r2SCAN+rVV10 run on TaNiCuZn [F-43m], Al substituting for Zn, 1 in 8 finished: N(E) within ~0.4 eV of EF = 0.366 states/eV per atom
PBEsol run on Mg5Ag2Zn [Pbam], Ni substituting for Zn, 1 in 4 finished: N(E) within ~0.4 eV of EF = 0.319 states/eV per atom
PBEsol run on HfZr3Ti4Ge4 [Amm2] finished: N(E) within ~0.4 eV of EF = 0.897 states/eV per atom, enthalpy of mixing ΔH_mix from the I4/mmm end members HfTiGe and ZrTiGe = 0.349 meV atom⁻¹
BEEF-vdW run on As₃Cs₂Mo₃ [P6̄m2, #187], Ge incorporated on the As sublattice (site 2 of 2), site fraction 1/12 finished: N(E) within ~0.4 eV of EF = 0.572 states/eV per atom
r2SCAN run on MnIr3 [I4/mmm], Mg substituting for Mn, 1 in 8 finished: N(E) within ~0.4 eV of EF = 0.777 states/eV per atom, spin polarization P close to the Fermi level = 1.88 %, total spin magnetic moment of the cell = 3.073 Bohr magnetons, highest spin moment of any atom = 3.596 Bohr magnetons
vdW-DF3-opt2 run on GaTiZnZr [F222, #22] finished: N(E) within ~0.4 eV of EF = 0.762 states/eV per atom
HSE06 run on Ga₃NiPt₄Y₂ [C222, #21], Cd incorporated on the Ga sublattice (8-fold site), site fraction 1/9 finished: N(E) within ~0.4 eV of EF = 0.375 states/eV per atom
SCAN+rVV10 run on Mn2CoSn [F-43m] finished: N(E) within ~0.4 eV of EF = 0.818 states/eV per atom, spin polarization P close to the Fermi level = -56.52 %, highest spin moment of any atom = 3.396 Bohr magnetons
HSE06 run on TiSi2 [P3212], Zr substituting for Ti, 1 in 9 finished: N(E) within ~0.4 eV of EF = 0.317 states/eV per atom
PBEsol run on AgIn₂Mg₉ [P4/mmm, #123], neutral Ag vacancy defect, simulation box of 48 atoms finished: N(E) within ~0.4 eV of EF = 0.416 states/eV per atom
r2SCAN run on Ag₃Ga₉Sr [P1̄, #2] finished: N(E) within ~0.4 eV of EF = 0.321 states/eV per atom
r2SCAN run on Al₃Ta₅ [Cmmm, #65], W incorporated on the Ta sublattice (site 1 of 3), site fraction 1/20 finished: N(E) within ~0.4 eV of EF = 0.527 states/eV per atom
r2SCAN+D3(BJ)-ATM run on WTiMo2Se8 [Cm], Sb substituting for Se (site 4 of 8), 1 in 16 finished: N(E) within ~0.4 eV of EF = 0.314 states/eV per atom
HISS run on Ge2Si13C [Cm], neutral Si vacancy (site 10 of 13), 32-atom cell (remark: doubtful: a label or description may not fit the structure that was computed) finished: N(E) within ~0.4 eV of EF = 0.131 states/eV per atom
HSE06+D3(BJ) run on PtS₁₂SnTa₄ [P1̄, #2] finished: N(E) within ~0.4 eV of EF = 0.159 states/eV per atom
HSE06 run on B2 RuV [Pm3̄m, #221] finished: N(E) within ~0.4 eV of EF = 1.160 states/eV per atom
LDA run on Hf₁₀In₃Sb₃ [P6̄2m, #189], Sn incorporated on the In sublattice, site fraction 1/6 finished: N(E) within ~0.4 eV of EF = 0.673 states/eV per atom
r2SCAN run on CrPd3Au2 [P2/m], Ti substituting for Cr, 1 in 4 finished: N(E) within ~0.4 eV of EF = 0.659 states/eV per atom, spin polarization P close to the Fermi level = 8.20 %, total spin magnetic moment of the cell = 3.65 Bohr magnetons, highest spin moment of any atom = 3.668 Bohr magnetons
HSE06 run on CaLaRuY₂ [P4/mmm, #123], neutral Ca vacancy defect, simulation box of 30 atoms finished: N(E) within ~0.4 eV of EF = 0.765 states/eV per atom
PBEsol run on Fe₇InN₂ [Fm3̄m, #225], Si incorporated on the In sublattice, site fraction 1/4 finished: N(E) within ~0.4 eV of EF = 1.098 states/eV per atom, spin polarization P close to the Fermi level = -22.97 %, highest spin moment of any atom = 3.027 Bohr magnetons
PBEsol run on Cu₂Ga₂LaMg [C2/m, #12], neutral interstitial He, simulation box of 24 atoms (remark: doubtful: it relaxed to a cell whose proportions differ from the given one's by over 8%) finished: N(E) within ~0.4 eV of EF = 0.498 states/eV per atom
r2SCAN run on Ta4Ru3RhGa2Al2 [Imm2] finished: N(E) within ~0.4 eV of EF = 0.461 states/eV per atom, Hill shear modulus = 66.69 GPa, Young's modulus E in the Hill approximation = 181.5 GPa, Poisson's ratio (Hill) = 0.361, longitudinal sound speed in the polycrystalline material = 5.030 km s⁻¹, transverse elastic wave velocity in the polycrystal = 2.347 km s⁻¹
OFR2 run on AgGe₄La₂Pt₃ [P4̄m2, #115], neutral Ge on the Pt site (5-fold site), simulation box of 30 atoms finished: N(E) within ~0.4 eV of EF = 0.422 states/eV per atom
r2SCAN run on Sr2TaO4 [I4/mmm], neutral Ta interstitial, 35-atom cell (remark: doubtful: the average over energy may be far from the value at the Fermi level itself, and can even change the other way) finished: N(E) within ~0.4 eV of EF = 0.163 states/eV per atom